First-principles data

| compound | space group | case | method | remark | ΔE_sub [eV] |
|---|---|---|---|---|---|
| Y5N | No. 166 | O atom occupying a N lattice site (O_N), 1 in 4 | PBEsol | - | -2.3 |
| silicon disulfide | No. 14 | In atom occupying a Si lattice site (In_Si), 1 in 12 | SevenNet-0+D3(BJ) (machine-learned potential) | - | 1.1 |
| MgCd5ZnTe7 | R3m | Cl substituting for Te (site 5 of 7), 1 in 21 | HSE06 | doubtful: it includes the strain energy of another functional's geometry | 0.6 |
| TiTaMoAl | No. 99 | Hf atom occupying a Ta lattice site (Hf_Ta), 1 in 8 | PBEsol | - | 0.0 |
| AlB2P3 | No. 156 | Si atom occupying a P lattice site (Si_P) (site 4 of 6), 1 in 18 | HSE06 | - | 2.0 |
| Zr4ZnGa | No. 97 | Al atom occupying a Ga lattice site (Al_Ga), 1 in 4 | PBEsol | - | 0.5 |
| PtPdSi | No. 6 | Ga atom occupying a Pt lattice site (Ga_Pt) (site 1 of 3), 1 in 12 | r2SCAN+SOC | doubtful: it includes the strain energy of another functional's geometry | 2.0 |
| Ru2ZnO6 | P42/mnm | Mo substituting for Ru, 1 in 8 | r2SCAN+SOC | - | -3.9 |